{"compound": "amorphous InGaZnO4 (a-InGaZnO4)", "system": "In atom (bonded to 5 O; 3.43 Å from the defect) at an O vacancy (charge 0; the missing O was bonded to 2 Ga and 1 Zn; nearest metals Ga at 1.3 Å, Zn at 1.9 Å, Ga at 2.5 Å, Ga at 3.1 Å and Zn at 3.4 Å)", "method": "LAK on r²SCAN geometries", "remark": "such values missed their lab check, which had only other elements; a learned potential made the glass", "¹¹⁵In C_Q [MHz]": 152}